r2SCAN meta-GGA gives an N vacancy with added Cl near the interface of Si2N2O on Si(001) (0.2 Å into the Si from interface 1) (remark: one site in one model; not checked against measurements) a binding energy E_b referenced to an isolated Cl atom, positive for a bound state, with the defect charge unchanged at 0 of 2.00 eV, a binding energy relative to an isolated Cl atom with the Fermi level at Si midgap (positive = bound) of 2.09 eV and a binding energy relative to an isolated Cl atom with the Fermi level at the Si conduction band minimum (positive = bound) of 1.77 eV.
HSE06 hybrid DFT predicts that O-deficient site (V_O) with added Cl close to the a-La2O3/a-SiO2 interface (1.8 Å into the amorphous La2O3 from interface 1) (remark: one site in one model; not checked against measurements) has a binding energy E_b referenced to an isolated Cl atom, positive for a bound state, with the defect charge unchanged at 0 of 5.21 eV.
r2SCAN meta-GGA gives a regular C-C bond with added Cl near the interface of SiO2 on the polar faces of 4H-SiC (model 4) (1.1 Å into the 4H-SiC from interface 1, the Si face, (0001), of 4H-SiC against SiO2) (remark: one site in one model; the passivant doesn't stay bonded at the defect; the defect moves or rebonds away from this site; not checked against measurements) a binding energy E_b referenced to an isolated Cl atom, positive for a bound state, with the defect charge unchanged at 0 of 0.23 eV and an energy gained on binding a free Cl atom with the Fermi level at the top of the 4H-SiC valence band of 1.23 eV.